Simulation summary

Calculations on adsorbed C6H6 on the (110) surface of tungsten (1.14 nm² surface supercell) with rev-vdW-DF2 yield a Φ at 0.9 adsorbates per nm² of 4.27 eV, an average net Bader charge on each adsorbate at 0.9 nm^-2 of -0.97 e, a Φ at 1.8 adsorbates per nm² of 3.80 eV, an average net Bader charge on each adsorbate at 1.8 nm^-2 of -1.09 e, a Φ at 2.6 adsorbates per nm² of 3.45 eV and an average net Bader charge on each adsorbate at 2.6 nm^-2 of -1.18 e. With RPBE on rescaled r2SCAN geometries, we obtain for a free-standing 1.04 nm thick (100) film of RhAl in Pm-3m (7 atomic layers, both faces Al-terminated) (remark: this method missed its lab check on elements' work functions; the relaxation wasn't fully converged) a work function Φ of 3.84 eV. With PBEsol on rescaled r2SCAN geometries, we obtain for an unsupported 0.62-nm-thick nanosheet with (100) faces, made of Au in Fm-3m (3-layer slab) (remark: this method missed its lab check on elements' work functions) a work function Φ of 5.27 eV. Calculations on pseudomorphic Al on clean TiN(100) (2-ML overlayer) with r2SCAN+rVV10 yield a Φ of 3.92 eV, a d_min between first-ML atoms and substrate N of 1.93 Å, an average Bader charge of the first-layer atoms of 0.40 e and a layer-resolved Hirshfeld spin moment per atom of the top layer, absolute value of 0.00 μB. With rev-vdW-DF2, we obtain for an adlayer of NO on Ru(10-11) (0.93 nm² cell) (remark: a forced packing, past saturation) a Φ at 16.2 adsorbates per nm² of 6.28 eV and an average net Bader charge on each adsorbate at 16.2 nm^-2 of -0.38 e. With r2SCAN+rVV10, we obtain for epitaxial Zn strained to the in-plane lattice of Fe(100) (1 ML film) a Φ of 4.13 eV, a d_min between first-ML atoms and substrate Fe of 2.51 Å, an average Bader charge of the first-layer atoms of -0.06 e and a layer-resolved Hirshfeld spin moment per atom of the top layer, absolute value of 0.18 μB. Calculations on a free-standing 1.2 nm thick (110) film of TiN in Fm-3m (8 atomic layers) with PBEsol on rescaled r2SCAN geometries (remark: this method missed its lab check on elements' work functions) yield a work function Φ of 3.19 eV. Calculations on an adlayer of Cp on Si-terminated hexagonal MoSi2(10-11) (1.78 nm² surface supercell) with rev-vdW-DF2 yield a Φ at 0.6 adsorbates per nm² of 4.52 eV, an average net Bader charge on each adsorbate at 0.6 nm^-2 of -0.58 e, a Φ at 1.7 adsorbates per nm² of 3.92 eV and an average net Bader charge on each adsorbate at 1.7 nm^-2 of -1.26 e. Calculations on a free-standing [010] nanowire (d = 1.28 nm) of nickel silicide NiSi in Pnma (36-atom Ni18Si18 repeat unit) with DFT-r2SCAN (remark: this method missed its lab check on elements' work functions) yield a work function Φ of 4.61 eV. Calculations on bare Cu(100) (1.01 nm² cell) with r2SCAN+rVV10 yield a Φ of 4.59 eV. With r2SCAN+rVV10, we obtain for epitaxial Cu strained to the in-plane lattice of Ir(100) (2-ML overlayer) a Φ of 4.56 eV, a d_min between first-ML atoms and substrate Ir of 2.64 Å, an average Bader charge of the first-layer atoms of 0.14 e, a layer-resolved Hirshfeld spin moment per atom of the top layer, absolute value of 0.00 μB and a top-layer d-band center, ε_d − E_F of -2.21 eV. Calculations on an adlayer of CN on Ru/Si-terminated CsCl-type RuSi(110) (0.97 nm² cell) with rev-vdW-DF2 (remark: lies above a mixture of thinner and denser layers in rev-vdW-DF2) yield a Φ at 5.1 adsorbates per nm² of 7.42 eV and an average net Bader charge on each adsorbate at 5.1 nm^-2 of -0.58 e. With PBEsol on rescaled r2SCAN geometries, we obtain for an unsupported 1.1-nm-thick nanosheet with (100) faces, made of cobalt silicide CoSi in P2_13 (thickness 20 atomic layers, each face terminated by Co and Si and cut 0.87 Å above the subsurface Co/Si layer, ordered O adatoms on the top face only, areal density 5.2 nm⁻²) (remark: this method missed its lab check on elements' work functions) a work function Φ averaged over both faces of 4.96 eV. Calculations on pseudomorphic Au on clean TiN(100) (1 ML film) with r2SCAN+rVV10 yield a Φ of 4.52 eV, a d_min between first-ML atoms and substrate Ti of 2.69 Å, an average Bader charge of the first-layer atoms of -0.23 e, a layer-resolved Hirshfeld spin moment per atom of the top layer, absolute value of 0.00 μB and a top-layer d-band center, ε_d − E_F of -3.40 eV. With RPBE on rescaled r2SCAN geometries, we obtain for a free-standing 1.68 nm thick (10-10) film of MoP in P-6m2 (12 atomic layers, unlike faces with the top one P-terminated) (remark: this method missed its lab check on elements' work functions) a work function Φ averaged over both faces of 4.63 eV. With rev-vdW-DF2, we obtain for Al(CH3)* on Al-terminated γ-TiAl(110) (1.37 nm² surface supercell) (remark: at best metastable in rev-vdW-DF2) a Φ at 10.2 adsorbates per nm² of 4.38 eV and a Φ at 11.0 adsorbates per nm² of 4.23 eV.